reaction between surface-bound ZnBr and H that leaves Zn and HBr adsorbed on the (110) plane of tungsten by harmonic transition-state theory on RPBE//rev-vdW-DF2 (remark: a lower path, on which other bonds change too, may exist; no saddle, and the path may rise further) → lg(k_f/s⁻¹) at 200 °C, site-normalised, unit coverages -6.3, lg(k_f/s⁻¹) at 300 °C, site-normalised, unit coverages -2.6, lg(k_f/s⁻¹) at 400 °C, site-normalised, unit coverages 0.0, log10 of the reverse rate constant in s⁻¹ at 300 °C, per site at unit coverages 13.1
polar orthorhombic (Pca21) HfO2 with Ti on 12.5% of the cation sites, stress-free, one quasi-random Hf28Ti4O64 cell by GGA-PBEsol → mean static dielectric constant at fixed strain 26.8, long-axis (a) static dielectric constant, strain-clamped 23.5, clamped static relative permittivity along b 29.8, static dielectric constant parallel to the polarization axis c at constant strain 27.2
polar orthorhombic (Pca21) HfO2 with Be on 6.25% of the cation sites and compensating vacancies on 3.12% of the O sites, stress-free, one quasi-random Hf30Be2O62 cell by r2SCAN meta-GGA (remark: not checked against measurements) → average high-frequency dielectric constant ε_∞ 4.55
3C-SiC (F-43m, cubic), Sb incorporated on the Si sublattice, 1×10²⁰ cm⁻³ of defects in the +1 charge state, neglecting phonon-carrier scattering by HSE06 (partly with r2SCAN force constants) + T-matrix and Boltzmann transport (remark: the same calculation in r2SCAN missed its lab check on dopants that give free carriers; the defect's scattering is probably a little low; from a small supercell, whose images affect the defect strongly) → average inverse phonon lifetime due to defects at 2 THz 1.0 ns⁻¹, average inverse phonon lifetime due to defects at 3 THz 9.4 ns⁻¹, average inverse phonon lifetime due to defects at 4 THz 92 ns⁻¹, average inverse phonon lifetime due to defects at 6 THz 230 ns⁻¹, average inverse phonon lifetime due to defects at 8 THz 78 ns⁻¹, average inverse phonon lifetime due to defects at 12 THz 60 ns⁻¹
the reaction AlH(CH3)2* → AlH(CH3)* + CH3* on Al/Ni-terminated NiAl(110) precovered with 8.5 CO per nm², 0.94 nm² cell by harmonic transition-state theory on rev-vdW-DF2 (remark: this method missed its lab check on clean surfaces' barriers) → log10 k_fwd (s⁻¹) at 200 °C 6.7, log10 k_fwd (s⁻¹) at 300 °C 7.7, log10 k_fwd (s⁻¹) at 400 °C 8.4
loss of one I atom from adsorbed CoI2 to the surface, forming CoI* and I*, on Si-terminated CoSi2(111) by r2SCAN+rVV10//rev-vdW-DF2 (remark: the same calculation in rev-vdW-DF2 missed its lab check) → transition-state energy relative to the adsorbed reactant 0.38 eV
non-crystalline In-Zn oxide of metal composition In:Zn = 1:2, O atom (bonded to 2 In and 2 Zn; 2.44 Å from the defect) at interstitial H (charge -1; as H on metal; nearest metals Zn at 1.5 Å, In at 2.2 Å, Zn at 2.5 Å, In at 2.6 Å and Zn at 2.8 Å) by LAK on r2SCAN geometries (remark: such values missed their lab check; a learned potential made the glass; usually not the lowest form at this charge; includes a lasting rearrangement of the glass) → ¹⁷O quadrupole coupling C_Q (eQV_zz/h) -2.44 MHz
α-cristobalite SiO2(101) with 4.9 Q³ silanols/nm², Ta atom (in C6H19N3OTa; bonded to 3 N and O, and to O of the surface) of the adsorbed product of the step O-Ta(NMe2)4* + H2O → O-Ta(NMe2)3(OH)* + HNMe2 (earlier: Ta(NMe2)5 binds at O-H and loses NMe2 as HNMe2), areal coverage of 0.61 per square nanometer by r2SCAN ΔSCF on r2SCAN+rVV10 geometries (remark: its lab check passed, but had no case like this; its calibration, in a metal, may not carry over; the product may have lower forms; less sure for a transition metal in a compound) → Ta 4f7/2 core-electron binding energy (CEBE) from the adsorbate-free substrate's vacuum level on a scale anchored to one measured line 30.75 eV
MgO (Fm-3m, cubic), C incorporated on the O sublattice, charge +3, spin 1/2, about Cs symmetry, nucleus: Mg with 6 O at 1.99 to 2.15 Å and 1 C at 2.40 Å, 2.4 Å from the atom with the most spin by r2SCAN on HSE06 geometries (remark: this charge is never the stable one) → e²qQ/h for ²⁵Mg 1.92 MHz, spin density integrated over the atom's Voronoi cell 0.002 electrons
a-InGaZnO (In:Ga:Zn = 5:1:6), O atom (bonded to 1 In and 3 Zn at 1.93 to 2.19 Å), undefected host, quenched structure no. 1 by r2SCAN meta-GGA (remark: such values missed their lab check; a learned potential made the glass) → ¹⁷O quadrupole coupling C_Q (eQV_zz/h) -2.42 MHz, EFG asymmetry parameter η 0.57
pristine ruthenium (0001) substrate, C atom (in C8H10ORu; bonded to O and Ru, and to 2 Ru of the surface) of reacted RuCpEt(CO)2 (split into C8H10ORu (on Ru) and CO (on Ru)), areal coverage of 0.99 per square nanometer by PBEsol ΔSCF on r2SCAN+rVV10 geometries (remark: not checked against measurements; other products may be lower) → core-level C 1s binding-energy shift (relative to C bonded to O and Ru in gaseous RuCpEt(CO)2, after adding the adsorbate-free surface's work function) -1.78 eV
freestanding (011)-oriented antipolar Pbca HfO2 thin film with a thickness of 5 cation layers, indices in the a, b, c = 10.0, 5.2, 5.0 Å setting, adsorbate-free by LDA on r2SCAN+rVV10 geometries (remark: not checked against measurements; it may have no barrier to the lower form; only metastable) → E_surf (mean of both faces) 2.06 J m⁻², relative energy ΔE referenced to monoclinic P21/c bulk 959.8 meV per cation, size of the vacuum-level shift from one face to the other 0.00 eV
bare α-Al2O3(0001), N atom (bonded to 2 C and Hf, and to Al of the surface; one of 3 alike) of intact adsorbed Hf(NEtMe)4, coverage 0.73 per nm² by r2SCAN on r2SCAN+rVV10 geometries → N Bader charge (ground state) -1.41 e, N Bader charge (core-hole state, incl. hole charge) -1.27 e, Bader electrons gained by the adsorbate upon core-hole creation (overestimates the charge transfer) 0.16, full span of initial-state N 1s XPS shifts within the set of like atoms (highest − lowest) 0.11 eV
gaseous CH2=CF⁻, singlet, anion of: 1-fluorovinyl radical by ωB97X-D3(BJ) → bond length r(C-F) 1.453 Å, C-C internuclear distance 1.349 Å, shortest bond distance r(C–H) 1.088 Å, largest bond distance r(C–H) 1.096 Å
removal of NH2 from gaseous Ti(NH2)2 to leave Ti(NH2) by r2SCAN-D4//ωB97X-D3(BJ) (remark: not checked against measurements) → BDE(0 K) 3.96 eV
CHNH adsorbed on the Hf/N-terminated HfN(100) surface by rev-vdW-DF2 (remark: the program warned about an electronic state) → net QTAIM charge on the adsorbate -0.81 e, work function shift on adsorption at 1 adsorbate per 1.03 nm² -0.03 eV, largest harmonic frequency of the adsorbed species 3278 cm^-1